The point defect O_{i} in zincblende GaAs (F-43m) (defect charge of 0) was studied in r²SCAN (remark: such values missed their lab check; one k-point can split like atoms by about 0.3 eV), where its initial-state chemical shift of the arsenic 3d binding energy for one atom 1.8 Å from the centre of the defect, referenced to the perfect lattice equals 0.48 eV, its initial-state chemical shift of the arsenic 3d binding energy for one atom 2.9 Å from the centre of the defect, referenced to the perfect lattice equals -0.17 eV, its initial-state As 3d core-level binding-energy shift relative to the perfect crystal (single atom 3.5 Å from the defect center, lower value of the 2 inequivalent sites at that distance) equals -0.06 eV, its As 3d BE(defective) − BE(pristine), initial state only, single atom, higher-valued of 2 kinds of site at 3.5 Å from the defect centre equals 0.02 eV, its ΔE_B(As 3d) relative to the perfect crystal (initial state, mean of 2 atoms 3.6 Å from the defect centre) equals 0.00 eV and its initial-state chemical shift of the arsenic 3d binding energy for one atom 4.1 Å from the centre of the defect, referenced to the perfect lattice equals 0.04 eV.